DFT results

## InGaP2 (space group Pmn21), (100) surface, 4.0 Å film
LDA results
remark: doubtful: it includes the strain energy of another functional's geometry
specific surface energy: 0.68 J m-2

## GaSc5N6 (1 0 0) surface (space group C2/m), 6.8 Å thick film
PET-MAD-S 1.6+D3(BJ) (machine-learned potential) results
specific surface energy: 1.67 J m-2

## CuCa2O2Cl2 (1 0 0) surface (space group I4/mmm), 3.8 Å thick film
PBEsol results
specific surface energy: 0.65 J m-2

## cristobalite-type GeO2 (0 0 1) surface (space group P41212), 7.2 Å thick film
PBE+D3(BJ) results
remark: doubtful: it includes the strain energy of another functional's geometry
specific surface energy: 1.51 J m-2

## InAlSbBi (11-20) surface (space group R3m), 4.6 Å thick film
SCAN results
remark: doubtful: it includes the strain energy of another functional's geometry
specific surface energy: 0.41 J m-2

## Au (1 1 1) surface (space group Fm-3m), 4.7 Å thick film
EAM (force field) results
specific surface energy: 1.21 J m-2
experimental value: Au (Fm-3m): mean surface energy = 1.35 J/m² (solid-vapor interface)

## Nb3CN2 (space group Immm), (010) surface, 6.6 Å film
optB88-vdW results
remark: doubtful: it includes the strain energy of another functional's geometry
specific surface energy: 1.70 J m-2

## PtCu3 (space group C2/m), (010) surface, 8.1 Å film
PBEsol results
specific surface energy: 2.03 J m-2

## FeCo (space group P-6m2), (11-20) surface, 6.1 Å film
PBEsol results
remark: doubtful
specific surface energy: 3.80 J m-2

## SnCSi6 (11-20) surface (space group R3m), 3.7 Å thick film
r2SCAN+rVV10 results
remark: doubtful: it includes the strain energy of another functional's geometry
specific surface energy: 1.08 J m-2

## awaruite (Ni3Fe), (1 1 1) surface plane, 6.0 Å thick film
EAM (force field) results
specific surface energy: 1.74 J m-2

## Mo5Nb (0 1 0) surface (space group Cmmm), 13.3 Å thick film
LDA results
specific surface energy: 3.27 J m-2

## hexagonal close-packed Lu (0001) surface, 8.0 Å thick film
PBEsol results
specific surface energy: 1.27 J m-2

## SnSi2CGe2 (1 0 0) surface (space group Imm2), 3.8 Å thick film
PBEsol results
remark: doubtful: it includes the strain energy of another functional's geometry
specific surface energy: 0.89 J m-2

## ThCr2Si2-type Ru2BaAs2 (1 0 1) surface (space group I4/mmm), 7.8 Å thick film
PBEsol results
specific surface energy: 1.42 J m-2

## Rb3PtO2 (space group P42/mnm), (100) surface, 6.5 Å film
SevenNet-0+D3(BJ) (machine-learned potential) results
specific surface energy: 0.43 J m-2

## TaC (11-20) surface (space group P63/mmc), 7.4 Å thick film
PBE results
specific surface energy: 2.39 J m-2
experimental value: TaC (phase not stated): mean surface energy = 1.29 J/m² (1373 K)

## ordered Mg0.6Zn0.4O (1 0 0) surface (space group C2/m), 8.7 Å thick film
PBE+D3(BJ) results
remark: doubtful: it includes the strain energy of another functional's geometry
specific surface energy: 3.00 J m-2

## FeMnTe2 (11-20) surface (space group P-3m1), 6.2 Å thick film
MACE-MPA-0 (machine-learned potential) results
specific surface energy: 0.47 J m-2

## monoclinic GaInO3 (1 0 0) surface (space group C2/m), 12.7 Å thick film
PET-MAD-S 1.6 (machine-learned potential) results
specific surface energy: 0.57 J m-2

## CdPbS2 (10-10) surface (space group R-3m), 5.8 Å thick film
PBEsol results
specific surface energy: 0.52 J m-2

## LaRh2B2C (space group I4/mmm), (100) surface, 5.8 Å film
r2SCAN results
remark: doubtful: it includes the strain energy of another functional's geometry
specific surface energy: 1.93 J m-2

## TiO2 (0 0 1) surface (space group Pnma), 4.5 Å thick film
PBEsol results
specific surface energy: 0.80 J m-2
experimental value: TiO2 (rutile, P42/mnm): mean surface energy = 2.2 J/m² (anhydrous surface)

## NiCo2Si6 (1 0 0) surface (space group I4/mmm), 5.7 Å thick film
SevenNet-l3i5 (machine-learned potential) results
specific surface energy: 1.56 J m-2

## ordered PbS0.6Se0.4 (0 1 0) surface (space group Immm), 9.2 Å thick film
PET-MAD-S 1.6 (machine-learned potential) results
specific surface energy: 0.31 J m-2

## TiGeO4 (space group P21/c), (001) surface, 7.4 Å film
PBEsol results
specific surface energy: 1.27 J m-2

## Ni2GeSi (space group Pmm2), (110) surface, 11.4 Å film
PET-OMat-S (machine-learned potential) results
specific surface energy: 0.80 J m-2

## TiHf2CN2 (0 1 0) surface (space group Imm2), 6.8 Å thick film
SevenNet-l3i5 (machine-learned potential) results
specific surface energy: 1.56 J m-2

## ordered PbS0.5Te0.5 (11-20) surface (space group R-3m), 8.9 Å thick film
PBEsol results
remark: doubtful: it includes the strain energy of another functional's geometry
specific surface energy: 0.33 J m-2

## CoSr2H6 (1 1 1) surface (space group Fm-3m), 17.2 Å thick film
SevenNet-l3i5 (machine-learned potential) results
specific surface energy: 0.35 J m-2

## TiB (space group Pnma), (001) surface, 4.6 Å film
CHGNet 0.3.0 (machine-learned potential) results
specific surface energy: 2.24 J m-2

## Zn3SeTe2 (11-20) surface (space group P3m1), 6.4 Å thick film
RPBE+D3 results
remark: doubtful: it includes the strain energy of another functional's geometry
specific surface energy: 0.38 J m-2